Computed values

Calculations on Sr2ZrSnO6 (#12) with DFT-r2SCAN yield a mean distance d_avg of the 6 nearest atoms from the Sn site of 2.059 Å.

Calculations on TaSn3S4Te4 (#6) with r²SCAN+D3(BJ) yield a mean distance d_avg of the 6 nearest atoms from the Sn site of 3.018 Å.

Calculations on SnPt2S2Se4 (#8) with HSE06+D3 yield a mean distance d_avg of the 6 nearest atoms from the Sn site of 2.613 Å.

Calculations on Ba2Ag2SnSe4S (#8) with DFT-PBEsol yield a mean distance d_avg of the 6 nearest atoms from the Sn site of 2.740 Å.